First-principles data

Be2B2O5 (P21), temperature: 300 by r2SCAN meta-GGA => largest principal value of the r2SCAN BTE lattice thermal conductivity tensor at room temperature 97.59 W/m·K, mean κ$_{lat}$ at room temperature with no phonon–isotope scattering (r2SCAN phonon BTE) 75.36 W/m·K, 4-phonon to total scattering rate ratio for heat-carrying modes (phonon BTE, r2SCAN, 300 K) 2.1 %, r2SCAN BTE mean free path Λ$_{50}$ at 50% thermal conductivity accumulation at room temperature 149.7 nm, a-axis lattice thermal conductivity at room temperature (r2SCAN, phonon BTE) 64.37 W/m·K, b-axis lattice thermal conductivity at room temperature from the Boltzmann transport equation with r2SCAN 97.59 W/m·K
GeIr$_2$Te$_3$ (#4), temperature: 300 by r²SCAN+rVV10 (remark: without scattering by electrons) => largest principal value of the r2SCAN BTE lattice thermal conductivity tensor at room temperature 16.05 W/m·K, mean κ$_{lat}$ at room temperature with no phonon–isotope scattering (r2SCAN phonon BTE) 15.84 W/m·K, a-axis lattice thermal conductivity at room temperature (r2SCAN, phonon BTE) 15.23 W/m·K, b-axis lattice thermal conductivity at room temperature from the Boltzmann transport equation with r2SCAN 15.65 W/m·K, lattice thermal conductivity κ$_L$ in the c direction at room temperature from the phonon BTE with the r2SCAN functional 14.83 W/m·K
copper zinc aluminum telluride (CuZn$_2$AlTe$_4$) (#82), temperature: 300 by r²SCAN+rVV10 => largest principal value of the r2SCAN BTE lattice thermal conductivity tensor at room temperature 12.79 W/m·K, mean κ$_{lat}$ at room temperature with no phonon–isotope scattering (r2SCAN phonon BTE) 12.90 W/m·K, 4-phonon to total scattering rate ratio for heat-carrying modes (phonon BTE, r2SCAN, 300 K) 16.3 %, r2SCAN BTE mean free path Λ$_{50}$ at 50% thermal conductivity accumulation at room temperature 250.4 nm, a-axis lattice thermal conductivity at room temperature (r2SCAN, phonon BTE) 12.79 W/m·K, b-axis lattice thermal conductivity at room temperature from the Boltzmann transport equation with r2SCAN 12.79 W/m·K
Cu6TaNbTe8 (F-43m), temperature: 300 by r2SCAN meta-GGA => largest principal value of the r2SCAN BTE lattice thermal conductivity tensor at room temperature 4.39 W/m·K, mean κ$_{lat}$ at room temperature with no phonon–isotope scattering (r2SCAN phonon BTE) 4.45 W/m·K, 4-phonon to total scattering rate ratio for heat-carrying modes (phonon BTE, r2SCAN, 300 K) 7.1 %, r2SCAN BTE mean free path Λ$_{50}$ at 50% thermal conductivity accumulation at room temperature 85.1 nm, a-axis lattice thermal conductivity at room temperature (r2SCAN, phonon BTE) 4.39 W/m·K, b-axis lattice thermal conductivity at room temperature from the Boltzmann transport equation with r2SCAN 4.39 W/m·K
CaPtO3 (Cmcm), temperature: 300 by r2SCAN meta-GGA => largest principal value of the r2SCAN BTE lattice thermal conductivity tensor at room temperature 45.83 W/m·K, mean κ$_{lat}$ at room temperature with no phonon–isotope scattering (r2SCAN phonon BTE) 27.02 W/m·K, 4-phonon to total scattering rate ratio for heat-carrying modes (phonon BTE, r2SCAN, 300 K) 4.6 %, r2SCAN BTE mean free path Λ$_{50}$ at 50% thermal conductivity accumulation at room temperature 48.0 nm, a-axis lattice thermal conductivity at room temperature (r2SCAN, phonon BTE) 45.83 W/m·K, b-axis lattice thermal conductivity at room temperature from the Boltzmann transport equation with r2SCAN 12.17 W/m·K
scandium titanium oxide (Sc$_2$TiO$_5$) (#8), temperature: 300 by r2SCAN meta-GGA => largest principal value of the r2SCAN BTE lattice thermal conductivity tensor at room temperature 10.02 W/m·K, mean κ$_{lat}$ at room temperature with no phonon–isotope scattering (r2SCAN phonon BTE) 8.08 W/m·K, 4-phonon to total scattering rate ratio for heat-carrying modes (phonon BTE, r2SCAN, 300 K) 5.3 %, r2SCAN BTE mean free path Λ$_{50}$ at 50% thermal conductivity accumulation at room temperature 31.4 nm, a-axis lattice thermal conductivity at room temperature (r2SCAN, phonon BTE) 5.91 W/m·K, b-axis lattice thermal conductivity at room temperature from the Boltzmann transport equation with r2SCAN 10.02 W/m·K
TaNiGa intermetallic (#216), temperature: 300 by r2SCAN meta-GGA => largest principal value of the r2SCAN BTE lattice thermal conductivity tensor at room temperature 27.50 W/m·K, mean κ$_{lat}$ at room temperature with no phonon–isotope scattering (r2SCAN phonon BTE) 27.97 W/m·K, 4-phonon to total scattering rate ratio for heat-carrying modes (phonon BTE, r2SCAN, 300 K) 3.9 %, r2SCAN BTE mean free path Λ$_{50}$ at 50% thermal conductivity accumulation at room temperature 161.6 nm, a-axis lattice thermal conductivity at room temperature (r2SCAN, phonon BTE) 27.50 W/m·K, b-axis lattice thermal conductivity at room temperature from the Boltzmann transport equation with r2SCAN 27.50 W/m·K
copper beryllium aluminum selenide (CuBe$_6$AlSe$_8$) (#111), temperature: 300 by r2SCAN meta-GGA => largest principal value of the r2SCAN BTE lattice thermal conductivity tensor at room temperature 21.53 W/m·K, mean κ$_{lat}$ at room temperature with no phonon–isotope scattering (r2SCAN phonon BTE) 22.31 W/m·K, 4-phonon to total scattering rate ratio for heat-carrying modes (phonon BTE, r2SCAN, 300 K) 7.5 %, r2SCAN BTE mean free path Λ$_{50}$ at 50% thermal conductivity accumulation at room temperature 208.8 nm, a-axis lattice thermal conductivity at room temperature (r2SCAN, phonon BTE) 21.53 W/m·K, b-axis lattice thermal conductivity at room temperature from the Boltzmann transport equation with r2SCAN 21.53 W/m·K